- LuInTe2 [I4/mcm]: AM05 (remark: doubtful: it includes the strain energy of another functional's geometry) enthalpy of formation -0.7 eV/atom